First-principles data

scalar-relativistic r2SCAN run on an isolated pair of neutral Al and Zn atoms, lowest electronic state found finished: splitting between the two lowest-energy electron configurations found (R = 1.5 Å) = 0.21 eV, splitting between the two lowest-energy electron configurations found (R = 1.6 Å) = 0.02 eV, splitting between the two lowest-energy electron configurations found (R = 1.8 Å) = 0.46 eV, splitting between the two lowest-energy electron configurations found (R = 2 Å) = 0.86 eV, splitting between the two lowest-energy electron configurations found (R = 2.2 Å) = 0.98 eV, splitting between the two lowest-energy electron configurations found (R = 2.4 Å) = 0.71 eV
scalar-relativistic r2SCAN run on isolated Si⁰–Mo⁰ atom pair, in the lowest electronic state located finished: splitting between the two lowest-energy electron configurations found (R = 1.1 Å) = 0.48 eV, splitting between the two lowest-energy electron configurations found (R = 1.2 Å) = 0.53 eV, splitting between the two lowest-energy electron configurations found (R = 1.3 Å) = 0.13 eV, splitting between the two lowest-energy electron configurations found (R = 1.4 Å) = 0.31 eV, splitting between the two lowest-energy electron configurations found (R = 1.5 Å) = 0.28 eV, splitting between the two lowest-energy electron configurations found (R = 1.6 Å) = 0.20 eV